First-principles data

VMo7 (space group R-3m), Hf replacing vanadium, sublattice concentration 1/4 by r2SCAN meta-GGA => energy of substitution 0.21 eV
Rb2Li2PbO4(010) (space group C2/m), thickness t = 3.4 Å by GGA-PBEsol => VBM depth below vacuum 3.84 eV
GaAl3As3Sb(11-20) (space group P3m1), thickness t = 4.1 Å by GGA-PBEsol => VBM depth below vacuum 5.56 eV
RbLaTl2Br6 (space group R3), Se substituting for Br (2-fold site), 16.7% Se by r2SCAN+rVV10 => calculated maximum gap around the Fermi energy 2.328 eV, calculated E_LUMO − E_HOMO 0.273 eV
AgSnCrSe3(110) (space group Cmcm), thickness t = 10.8 Å by HSEsol => maximum local spin moment 3.176 μ_B
CaMgY2 (space group P4mm), Cd replacing Ca, sublattice concentration 1/8 by HSE06 hybrid DFT => energy of substitution -0.44 eV
CuTa2O6 (copper(II) tantalate) (space group P-1) by MACE-MPA-0 (machine-learned potential) (remark: not the ground state) => shear modulus (VRH average) 49.17 GPa, VRH-averaged elastic modulus E 124.8 GPa, Hill-averaged Poisson ratio 0.269, longitudinal sound speed in the polycrystalline material 4.568 km/s, polycrystalline transverse sound velocity 2.567 km/s, Debye temperature ΘD from the average sound velocity 362.6 K
PdAuSn6Sb2 (space group C2), (100) surface, 11.6 Å film by r2SCAN meta-GGA => electronic DOS in a window of about ±0.2 eV centered on the Fermi energy 0.382 states/eV per atom
NpS (space group Fm-3m) by HISS => calculated Eg 0.00 eV
TaCu5 (space group P4/mmm) by optPBE-vdW => calculated Eg 0.00 eV
Li2BaCaP2 (space group P-3m1), (11-20) surface, 4.4 Å film by r2SCAN meta-GGA => E_surf 0.72 J m-2
luzonite Cu3AsS4, Pb replacing Cu (site 1 of 2), sublattice concentration 1/15 by MS-B86bl => electronic DOS in a window of about ±0.4 eV centered on the Fermi energy 0.211 states/eV per atom
KH2N (space group P21212) by GGA-PBEsol => lattice parameter along the a axis 4.596 Å, unit-cell parameter b 5.264 Å, c-axis lattice parameter 4.170 Å, crystal density 1.815 g/cm³, average nearest-neighbor distance 1.442 Å, shortest nearest-neighbor distance 1.036 Å; vs lab value: KH2N (P21/m): density 1.65 g/cm³
Hf2Ni12P7 (space group P-6), W replacing Hf (18-fold site), sublattice concentration 1/4 by r2SCAN meta-GGA => electronic DOS in a window of about ±0.4 eV centered on the Fermi energy 0.420 states/eV per atom
Au4AgCu2 (space group Pbam), neutral antisite Cu on the Au sublattice (11-fold site), simulation box of 28 atoms by DFT-LDA => electronic DOS in a window of about ±0.4 eV centered on the Fermi energy 0.307 states/eV per atom
V6CuP (space group P3) by r2SCAN+rVV10 => electronic DOS in a window of about ±0.4 eV centered on the Fermi energy 1.053 states/eV per atom